Calculated properties

When an O atom (bonded to 2 In and 1 Zn; 3.18 Å from the defect) at interstitial H (charge -1; as H on metal; nearest metals Zn at 1.6 Å, Zn at 2.6 Å, Ga at 2.7 Å, Zn at 3.1 Å and In at 3.1 Å) in low-density a-InGaZnO4 model with ρ = 5.24 g·cm⁻³ is calculated with DFT (r2SCAN) (remark: such values missed their lab check; a learned potential made the glass; usually not the lowest form at this charge), the nuclear quadrupole coupling constant C_Q of ¹⁷O is -4.81 MHz and the EFG asymmetry parameter η is 0.85.
When Cd7 Sc1 in Cmcm, No. 63 (r2SCAN structure, axes a < c < b) is calculated with HSE06 + Boltzmann transport with a constant relaxation time (remark: the same calculation in r2SCAN missed its lab check on Hall coefficients for a constant mean free path; the mean Hall coefficient's sign depends on the scattering that is assumed), the ordinary low-field Hall coefficient RH for B ∥ a at 295 K (negative for electrons) is -1.98 ×10⁻¹⁰ m³/C, the ordinary Hall effect (OHE) coefficient in a weak b-axis magnetic field at 295 K (negative for electrons) is -2.71 ×10⁻¹⁰ m³/C, the normal Hall coefficient at 295 K in a weak magnetic field parallel to c (negative for n-type conduction) is -3.46 ×10⁻¹⁰ m³/C and the direction-averaged ordinary low-field Hall coefficient RH at 295 K (negative for electrons) is -2.72 ×10⁻¹⁰ m³/C.
We ran rev-vdW-DF2//r2SCAN+rVV10 on the etch step (*CH2)2(*O)SiF + HF(g) → (*CH2)(*O)SiF2 + *CH3 (HF breaking the Si-C back bond; CH2 in place of two of the site's O neighbours) on α-cristobalite SiO2(101) with 4.9 single silanols per nm² (1.63 nm² cell) (remark: not checked against measurements) and found that its pre-reaction adsorption energy, negative for a bound state is -0.62 eV and its reaction energy referenced to the separated reactants is -0.81 eV.
When wurtzite AlN with 16.7% Mg and 16.7% Hf on the cation sublattice (stress-free, one quasi-random Al32Mg8Hf8N48 cell) is calculated with r2SCAN+rVV10 (remark: this method missed its lab check), the optical dielectric constant normal to the c-axis is 4.76 and the ε∞ (E ∥ c) is 5.01.
We ran hybrid DFT (HSE06) on a regular Si atom (as a self-trapping site) near the interface of HfO2/SiO2 on Si(001) (0.9 Å into the amorphous SiO2 from interface 3, the second interface of SiO2 with HfO2, at a site bonded to 4 O, Fermi level at the VBM of Si) (remark: one site in one model; not checked against measurements) and found that its ΔEf for charge 0 relative to the neutral site as built is 0.00 eV.
We ran DFT (r2SCAN) on Al0.83Sc0.17N (wurtzite), La content 2.08% of cation sites (stress-free, one quasi-random Al39Sc8LaN48 cell, uniform polarization reversal through the layered hexagonal structure) (remark: not checked against measurements) and found that its transition-state energy for polarization switching, relative to the initial polar state is 181.7 meV per formula unit, its ΔE(reversed − initial), same dopant site occupancy is 2.5 meV per formula unit and its switched charge density along c divided by two (Ps) is 122.9 μC/cm².
We ran ωB97X-D3(BJ) on gaseous Ga(GeH3)Cl2⁻ (doublet, anion of: dichloro(germyl)gallium) and found that its gallium–germanium distance is 2.469 Å, its Ga–Cl distance (center to ligand) is 2.268 Å, its θ(Cl–Ga–Cl) is 106 ° and its angle subtended at Ga by Cl and Ge is 107 °.
We ran HSE06-D3(BJ)//r2SCAN+rVV10 on the ligand transfer F* + Si(CH3)4 → CH3* + SiF(CH3)3, which hands CH3 to a top Zn atom (originally bonded to 5 F) on ZnF2 surface with (110) orientation (1.65 nm² cell) (remark: r2SCAN+rVV10 missed its lab check on barriers) and found that its forward activation barrier starting from the adsorbed reactant is 1.87 eV, its saddle-point energy relative to the separated reactants is 0.97 eV, its Ea,rev (from the adsorbed products) is 1.41 eV and its largest cumulative energy rise from any state to a later one on the reaction and desorption pathway is 1.87 eV.
When V_O with added H near the a-HfO2/a-In2O3 interface (2.4 Å into the amorphous In2O3 from interface 1) is calculated with hybrid DFT (HSE06) (remark: one site in one model; a lower structure may be missing; the passivant doesn't stay bonded at the defect; includes a wider rearrangement of the stack; not checked against measurements), the ΔE of the passivation reaction with H2 molecules as reference, EF = midgap of a-In2O3 (ΔE < 0 exothermic) is -1.85 eV.
When Ga6 Y1 in P4/nbm, No. 125 (r2SCAN structure) is calculated with LAK + Boltzmann transport with a constant mean free path (remark: the same calculation in r2SCAN missed its lab check; so anisotropic that a polycrystal's value can lie far from the mean), the ordinary low-field Hall coefficient RH for B ∥ a at 295 K (negative for electrons) is -5.18 ×10⁻¹⁰ m³/C, the normal Hall coefficient at 295 K in a weak magnetic field parallel to c (negative for n-type conduction) is 0.296 ×10⁻¹⁰ m³/C and the direction-averaged ordinary low-field Hall coefficient RH at 295 K (negative for electrons) is -3.36 ×10⁻¹⁰ m³/C.
We ran rev-vdW-DF2//r2SCAN+rVV10 on bis(ethylcyclopentadienyl)ruthenium adsorbed on a full inhibitor layer of trimethoxy(propyl)silane (bound by Si(nPr)(OMe)3 + H* → SiC5H13O2* + CH4O; 2.5 per nm²) on OH-terminated amorphous HfO2 (6.7 OH nm⁻²) (1.19 nm² cell) (remark: not checked against measurements; one patch of a glass that a learned potential made) and found that its E_ads of the molecule (negative = bound) is -0.64 eV.
We ran B2GP-PLYP-D3(BJ)//ωB97X-D3(BJ) on the gas-phase dissociative ionization e⁻ + ZrCl3(NCO) → ZrCl3⁺ + NCO + 2 e⁻ (remark: not checked against measurements) and found that its thermochemical threshold at 0 K is 13.03 eV.
We ran r2SCAN+rVV10 on AlN (wurtzite), B content 8.33% of cation sites ((0001) film at 0% biaxial strain, one quasi-random Al44B4N48 cell) (remark: this method missed its lab check) and found that its optical dielectric constant normal to the c-axis is 4.27 and its ε∞ (E ∥ c) is 4.45.
We ran r2SCAN+rVV10 on the reaction PH3(g) → PH2* + H* (dissociative adsorption; PH2 goes to the Ge atom and H to the Sn atom) at neighbouring atoms of two dimers in one row (bare Ge and bare Sn) on adsorbate-free Ge(001)-(2×1) (2.56 nm² cell) (remark: not checked against measurements) and found that its adsorption energy prior to reaction, negative for binding is -1.02 eV and its energy of reaction, from isolated reactants to product is -0.94 eV.
We ran r2SCAN-D4//ωB97X-D3(BJ) on the gas-phase dissociation GeMe3(O2CH) → GeMe3 + O2CH (remark: not checked against measurements) and found that its bond dissociation energy at 0 K is 4.21 eV.
We ran DFT (LDA) on wurtzite AlN with Mg on 8.33% of the cation sites and Ta on 4.17% of the cation sites (stress-free, one quasi-random Al42Mg4Ta2N48 cell, uniform polarization reversal through the layered hexagonal structure) (remark: the same calculation in r2SCAN+rVV10 missed its lab check; real films switch at far lower fields) and found that its intrinsic coercive field for forward switching, from the steepest slope of the energy path is 20.7 MV/cm and its intrinsic coercive field from max. dE/dP along the path, backward switching is 21.2 MV/cm.
When a Pca2_1 Hf0.5Zr0.5O2 (001) slab in vacuum (3 cation layers) (polar axis c, Hf and Zr in alternate planes, with 1 × (OH⁻ added on the positive face and H⁺ added on the negative face) per 26 Å² cell) is calculated with LDA on r2SCAN+rVV10 geometries (remark: not checked against measurements), the γ_surf (mean of both faces, relative to the crystal and free H2O at 0 K) is 1.29 J/m^2, the energy with respect to the bulk monoclinic (P21/c) phase and isolated H2O at 0 K is 754.3 meV per cation, the bulk energy difference ΔE, parent phase minus monoclinic (P21/c) phase is 43.9 meV per cation and the H2O uptake energy of the bare film, normalised to the number of charge pairs placed on its faces (negative if favourable) is -3.740 eV.
When an N dangling bond (backed by two Si and one Al) with Se in place of the N near the interface of Si3N4 on the polar faces of Al0.25Ga0.75N (1.1 Å into the amorphous Si3N4 from interface 1, the metal face, (0001), of Al0.25Ga0.75N against Si3N4) is calculated with DFT (r2SCAN) (remark: one site in one model; shallow levels aren't counted; a stable charge may be missing), the stable charge state at the VBM of Al0.25Ga0.75N is 1 e and the stable defect charge state at EF = EC of Al0.25Ga0.75N is 0.00 e.
When the band of the bend of GeH bonded to three Ge (2 modes per cell) at the reacting site before the step SiH3CH3(g) → SiH2CH3* + H* (at two bonded surface atoms (bare Ge and bare Ge)) on otherwise H-saturated Ge(110) surface (1.4 nm² cell) is calculated with rev-vdW-DF2 (remark: not checked against measurements), the infrared intensity per cell for polarization perpendicular to the surface is 1.7 km/mol.
We ran r2SCAN ΔSCF on a Zn atom (neighbours O at 1.93, 1.95 and 2.07 Å; H at 1.77 Å; nearest metal Zn at 2.96 Å; 1.77 Å from the defect) at an O vacancy holding one H (charge +1; as H on metal; the missing O was bonded to 3 In and 1 Zn; nearest metals Zn at 2.0 Å, In at 2.1 Å, In at 2.2 Å, In at 2.7 Å and Zn at 2.8 Å) in a-In-Zn-O (cation ratio In:Zn = 1:3) (remark: not checked against measurements; a learned potential made the glass; without the cell's charged background, about 0.2 eV higher per unit of positive charge) and found that its Zn 2p binding energy relative to the average for zinc in the defect-free film is 0.20 eV.
When the gas-phase reaction InMe2(OiPr) → InHMe2 + Me2CO is calculated with PBE0-D3(BJ) (remark: not checked against measurements), the enthalpy of activation at 298 K (one step) is 94.2 kJ mol⁻¹ and the activation entropy ΔS‡ at T = 298 K and p = 1 bar for a single step is -12 J/(mol K).
When MoF3_ads on molybdenum (321) is calculated with optB88-vdW//rev-vdW-DF2 (remark: the same calculation in rev-vdW-DF2 missed its lab check; some starts fell apart, so it may be short-lived), the binding energy to the surface (negative if bound) is -5.12 eV and the formation energy E_f with respect to solid molybdenum and gaseous HF and H2 is -3.95 eV.
We ran harmonic transition-state theory on RPBE//rev-vdW-DF2 on the reaction Al(CH3)F* → Al(CH3)* + F* on Al/Ni-terminated NiAl(110) and found that its log10 of the forward rate constant in s⁻¹ at 200 °C is 6.5, its log10 of the forward rate constant in s⁻¹ at 300 °C is 7.6, its log10 of the forward rate constant in s⁻¹ at 400 °C is 8.5 and its log10 of the reverse rate coefficient in s⁻¹ per surface site at 300 °C, for unit coverages of the reacting species is 12.8.
When a C interstitial defect in α-Al2O3 (net spin 0 μB at charge +4 and 1 μB at charge +3, in a metastable form at charge +4) is calculated with DFT (r2SCAN) (remark: the same atoms are lower as another defect; an unsure charge correction; this method missed its lab check), the (3+/4+) defect level above the top of the valence band is 0.96 eV and the (3+/4+) defect level below the bottom of the conduction band is 6.19 eV.
We ran DFT (r2SCAN) on Ru in P63/mmc, No. 194 (in shear on (10-10) along [-12-10], other stresses relaxed) (remark: past the first instability in r2SCAN) and found that its E_strain at shear strain γ = 14% is 151.0 meV per atom, its E_strain at shear strain γ = 17.5% is 219.6 meV per atom, its E_strain at shear strain γ = 19.2% is 253.9 meV per atom and its E_strain at shear strain γ = 21% is 286.5 meV per atom.
We ran RPBE on NiAl(110)/WC-type TaN(0001) CSL heterointerface (Ta-terminated TaN) with interstitial F (one solute atom per 1.51 nm², matched at 13:20 surface cells, rotated by 16.1°, TaN strained by 1.5% and -0.6%) (remark: the same calculation in r2SCAN missed its lab check; an idealized interface, with no sites tried inside the TaN; the conductor would break within itself first) and found that its Rice-Wang embrittlement energy per solute atom, signed negative for embrittlers and positive for cohesion enhancers, solute ending up on the NiAl fracture surface is -2.43 eV.
When the reaction CuCl* + B* → Cu* + BCl* on Cu(111) is calculated with harmonic transition-state theory on r2SCAN+rVV10//rev-vdW-DF2 (remark: the same calculation in rev-vdW-DF2 missed its lab check on barriers; the saddle is only one stage's, and another may be higher; DFT didn't follow the whole path), the log10 of the reverse rate coefficient in s⁻¹ per surface site at 300 °C, for unit coverages of the reacting species is 6.6.
We ran r2SCAN+rVV10 on pyridine adsorbed on Si(100)-(2×1), with one NH2 and one H on each dimer, and every NH2 on the same side of the row (coverage 0.85 per nm², intact) and found that its total Bader charge summed over the adsorbate atoms, net of nuclear charge is 0.01 e and its shift in the local vacuum level above the surface upon adsorption is -0.41 eV.
We ran r2SCAN-D4//ωB97X-D3(BJ) on the gas-phase dissociative ionization e⁻ + MoOCl(OMe) → MoO(OMe)⁺ + Cl + 2 e⁻ (remark: not checked against measurements) and found that its thermochemical threshold at 0 K is 12.11 eV.
When the dissociative (e,2e) reaction of gas-phase AlCl(NH2) leading to neutral Al(NH2) and the Cl⁺ ion is calculated with PBE0-D3(BJ)//ωB97X-D3(BJ) (remark: not checked against measurements), the thermochemical threshold at 0 K is 16.39 eV.
When the dissociative (e,2e) reaction of gas-phase MgH(OH) leading to neutral Mg(OH) and the H⁺ ion is calculated with B2GP-PLYP-D3(BJ)//ωB97X-D3(BJ) (remark: not checked against measurements), the thermochemical threshold at 0 K is 16.43 eV.
When the reaction Ru(tmm)(CO)3 → Ru(tmm)(CO)2* + CO* (Ru(tmm)(CO)3 = tricarbonyl(trimethylenemethane)ruthenium) at a full inhibitor layer of hexafluoroacetylacetone (enol) (bound by Hhfac → C5HO2F6* + ½ H2; 2.8 per nm²) on bare TiN(100) surface (1.78 nm² cell, gas at 10 Pa) is calculated with transition-state theory on r2SCAN+rVV10 (remark: not checked against measurements; from a constrained structure, not a true saddle; its electronic state is in doubt; with estimated vibrations), the Arrhenius activation energy at 250 °C, relative to the adsorbed state is 3.60 eV, the log10 of the pre-exponential factor for the reaction from the adsorbed state in s⁻¹ at 250 °C is 11.3, the log k (base 10, k in s⁻¹) for the surface reaction from the adsorbed state at 250 °C is -23.4 and the log10 of the fraction of impinging molecules that react at 250 °C is -37.6.